Calculated properties

* ordered Ba0.5Ca0.5SnTe2 in P2/m: DFT-r2SCAN hole effective mass mh* harmonically averaged over directions 0.264 mₑ